Computed values

DFT (r2SCAN) run on ScZr5Zn4 (P4/mmm), (110) surface, 9.2 Å film finished: theoretical band-gap energy = 0.00 eV
hybrid DFT (HSE06) run on Pb4CdS3Se2(11-20) surface (R3m, #160), 6.2 Å thick (remark: doubtful: the cell's symmetry or starting geometry may have kept it from a lower structure) finished: theoretical band-gap energy = 1.20 eV
sX-LDA run on Mg2Cd2S3Se(010) surface (Cm, #8), 6.2 Å thick finished: theoretical band-gap energy = 2.92 eV
hybrid DFT (HSE06) run on MnNi5(010) surface (Cmmm, #65), 10.5 Å thick finished: theoretical band-gap energy = 0.00 eV
hybrid DFT (HSE06) run on AcCuOSe (P4/nmm, #129) finished: theoretical band-gap energy = 2.41 eV
hybrid DFT (HSE06) run on MoNiAu2 (P4mm, #99) finished: theoretical band-gap energy = 0.00 eV
DFT (PBEsol) run on VPd2Zn(110) surface (P4/mmm, #123), 3.9 Å thick finished: theoretical band-gap energy = 0.00 eV
DFT (PBEsol) run on Sc6SnGeN (F-43m, #216) finished: theoretical band-gap energy = 0.00 eV